Computed values

crystal & system & theory & remark & result \\
\hline
bare (110) face of tungsten & reaction MoO2Cl2 → MoO2Cl* + Cl* at a full inhibitor layer of bis(dimethylamino)dimethylsilane (bound by SiMe2(NMe2)2 → SiC4H12N* + C2H6N*; 1.3 per nm²), less one molecule per cell,, at a gas pressure of 10 Pa, in a 1.48 nm² simulation cell & transition-state theory on optB88-vdW//r²SCAN+rVV10 & not checked against measurements; an upper limit; with estimated vibrations & log10 of the reaction probability per collision (400 °C) 0.0 \\
amorphous HfO$_{2}$ surface with an OH density of 6.7 nm⁻² & reaction O-H* + HfCp2Cl2 → O-Hf(C5H5)2Cl* + HCl (HfCp2Cl2 = dichlorobis(cyclopentadienyl)hafnium) at a full inhibitor layer of butanethiol (bound by BuSH + OH* → C4H9S* + H2O; 3.3 per nm²), less one molecule per cell,, at a gas pressure of 10 Pa, in a 1.19 nm² simulation cell & transition-state theory on HSE06-D3(BJ)//r²SCAN+rVV10 & not checked against measurements; from a constrained structure, not a true saddle; one patch of a glass that a learned potential made; with estimated vibrations & log10 of the reaction probability per collision (250 °C) -0.1 \\
amorphous Al2O3 with 7.2 OH per nm² & reaction [C2H3O2]* + Mo(C6H6)2 → [C2H3O2]Mo(C6H6)* + C6H6 at a full inhibitor layer of acetic acid (bound by AcOH + OH* → C2H3O2* + H2O; 5.4 per nm²), less one molecule per cell,, 1.11 nm² cell, gas at 10 Pa & transition-state theory on rev-vdW-DF2//r²SCAN+rVV10 & not checked against measurements; a lower path may exist; a structure isn't fully relaxed; from a constrained structure, not a true saddle; one patch of a glass that a learned potential made; the constraint may raise the top; the reference layer relaxed to a lower form; the slab has a lower form; the true top may be higher; with estimated vibrations & log10 of the reaction probability per collision (250 °C) -22.4 \\
gas-phase conversion of Co(CH$_{2}$CHCH$_{2}$)(CO)$_{3}$ to Co(HCOO)(CO)$_{3}$ via protonolysis by HCOOH with release of CH$_{3}$CHCH$_{2}$ & - & transition-state theory with Eckart tunneling on ωB97M-V//ωB97X-D3(BJ) & this method missed its lab check on rates; needs a change of spin, so may be far slower & log10 of the reaction probability per collision (100 °C, triplet path, high-pressure limit) -12.2; log10 of the reaction probability per collision (200 °C, triplet path, high-pressure limit) -10.4; log10 of the reaction probability per collision (300 °C, triplet path, high-pressure limit) -9.2; log10 of the reaction probability per collision (400 °C, triplet path, high-pressure limit) -8.3 \\